DFT results

We ran transition-state theory on ωB97M-V//r2SCAN+rVV10 on the reaction Hf(NEtMe)4 → HfC12H32N4(H)* (in which the surface's O-H bond parts, with what it took from the surface in brackets; Hf(NEtMe)4 = tetrakis(ethylmethylamido)hafnium) at a full inhibitor layer of acetic acid (bound by AcOH + OH* → C2H3O2* + H2O; 6.7 per nm²), less one molecule per cell, on amorphous HfO2 with 6.7×10¹⁴ OH/cm² (cell footprint 1.19 nm², gas pressure set to 10 Pa) (remark: not checked against measurements; crowded by its periodic images; one patch of a glass that a learned potential made; the product can fall back, so it assumes a further step that takes 1 s; with estimated vibrations) and found that its log10 of the net rate per site in s⁻¹, ignoring competing reactions (150 °C) is -3.0, its log10 of the net rate per site in s⁻¹, ignoring competing reactions (250 °C) is -3.7 and its log10 of the net rate per site in s⁻¹, ignoring competing reactions (350 °C) is -5.2. When the reaction O-H* + GaCl3 → O-GaCl2* + HCl on amorphous SiO2 with 4.1×10¹⁴ OH/cm² (cell footprint 1.45 nm², gas pressure set to 10 Pa) is calculated with transition-state theory on ωB97M-V//r2SCAN+rVV10 (remark: r2SCAN+rVV10 missed its lab check on sticking probabilities; one patch of a glass that a learned potential made; the adsorbed and transition states count from slightly different forms of the surface; the reference surface relaxed to a lower form; the slab has a lower form), the log10 of the net rate per site in s⁻¹, ignoring competing reactions (150 °C) is 2.0, the log10 of the net rate per site in s⁻¹, ignoring competing reactions (250 °C) is 3.0, the log10 of the net rate per site in s⁻¹, ignoring competing reactions (350 °C) is 2.4 and the log10 of the net rate per site in s⁻¹, ignoring competing reactions (450 °C) is 2.0.